First-principles data

bare Cu(111), reaction Hf(NMe2)4 → C8H23HfN4* + H* (by C-H scission; Hf(NMe2)4 = tetrakis(dimethylamido)hafnium) at a full inhibitor layer of pivalic acid (bound by tBuCOOH → C5H9O2* + ½ H2; 3.4 per nm²), less one molecule per cell,, 1.48 nm² cell, gas at 10 Pa
functional: transition-state theory on optB88-vdW//r2SCAN+rVV10
remark: not checked against measurements; no path to this product was searched; the inhibitors move aside, over an unknown barrier; with estimated vibrations
log10 of the back-reaction rate constant in s⁻¹ at 250 °C: 7.7

W (110), bare, reaction [C4H3N]H* + MoCl5 → [C4H3N]MoCl4* + HCl at a full inhibitor layer of pyrrole (bound by pyrrole → C4H4N* + ½ H2; 4.7 per nm²), surface cell area 1.48 nm², p = 10 Pa
functional: transition-state theory on optB88-vdW//r2SCAN+rVV10
remark: not checked against measurements; each molecule is taken to wait as the bound ion; from a constrained structure, not a true saddle; with estimated vibrations
log10 of the back-reaction rate constant in s⁻¹ at 400 °C: 9.3
log10 of the fraction of impinging molecules that react at 400 °C: -1.3